Simulation summary

Ta$_{3}$NiSi$_{4}$ (tantalum nickel silicide) (space group No. 6)
functional: GGA-PBEsol
mean distance between the Ta site and its first-shell neighbors: 2.725 Å

Ta$_{2}$As$_{3}$ (tantalum arsenide) (space group No. 12)
functional: GGA-PBEsol
mean distance between the Ta site and its first-shell neighbors: 2.818 Å